First-principles data

r2SCAN+rVV10 predicts that thiophene adsorbed on bare Ru(0001) (coverage 0.99 per nm², intact) (remark: at best metastable, as a reacted form is lower in r2SCAN+rVV10) has a d<sub>min</sub>(S_ads-Ru_surf) of 2.35 angstrom, a d<sub>min</sub>(C_ads-Ru_surf) of 2.14 angstrom, a largest Δd(S-C) on adsorption of 0.096 angstrom and a largest-magnitude change in C-C bond length on adsorption (signed) of 0.063 angstrom.
vdW-DF2 predicts that MeSH adsorbed on bare RuAl(110) (coverage 1.00 per nm², intact) (remark: at best metastable, as a reacted form is lower in r2SCAN+rVV10) has a d<sub>min</sub>(S_ads-Ru_surf) of 2.46 angstrom.